First-principles data

compound  space group  system  method  remark  result  experiment
Pt₃In  I4/mmm, tetragonal  +2.4% [110] uniaxial strain, lateral dimensions fixed  r²SCAN  -  calculated energy gap 0.00 eV  unstrained Pt3In (Cu3Au type, Pm-3m): band gap = 0 eV (a metal, no gap)
Sc₂CoIn  P4/mmm, tetragonal  -  DFT-LDA  doubtful  magnetization M 0.00 Bohr magnetons per atom  -